DFT results

elementary step Mo(C6H6)2* → Mo(C6H6)* + C6H6* over Mo(110) in the presence of 9.1 preadsorbed CO species per nm², periodic surface cell of 1.75 square nanometres by harmonic transition-state theory on r2SCAN+rVV10//rev-vdW-DF2 (remark: the same calculation in rev-vdW-DF2 missed its lab check on clean surfaces' barriers; the barrier may be too high, as the path starts above the reactants' lowest state; the path may rise further; any barrier to entering the layer is left out; only an estimate, as no saddle converged; may be too fast, as any rise to the separated fragments isn't counted) -> log₁₀ of the reaction probability per gas-surface collision at 300 °C, without blocking by the layer 0.0
CH3OH(a) → CH3O(a) + H(a) on Ru(0001) precovered with 1.3 1,5-COD/nm², 1.59 nm² cell, cod: 1,5-cyclooctadiene by harmonic transition-state theory on rev-vdW-DF2 (remark: this method missed its lab check on clean surfaces' barriers; any barrier to entering the layer is left out) -> log₁₀ of the reaction probability per gas-surface collision at 300 °C, without blocking by the layer -1.6